iodine bromide (IBr) (space group P21/c) | rVV10 | volume per atom: 37 Å^3/atom
BeCd2S2Se (space group I-4m2) | EV93 | CBM effective mass: 0.22 m0
Y3ScO6 (space group R-3), -2% uniaxial deformation along [11-20] | PBEsol (remark: without LO-TO splitting) | highest optical phonon frequency at Γ: 639 cm⁻¹
AlInGa2N2As2 (space group Pm) | PET-OMat-S (machine-learned potential) | bulk elastic modulus: 91 GPa